wurtzite-type GaN with boron substituted on 4.17% of the cation sites, (0001) film, -3% biaxial strain, Ga46B2N48 SQS cell, homogeneous polarization switching via the h-BN-like structure
functional: r2SCAN meta-GGA
remark: not checked against measurements
ferroelectric switching barrier: 615.1 meV per formula unit
energy of the switched state referenced to the as-built state, dopants staying on the same sites: 0.0 meV per formula unit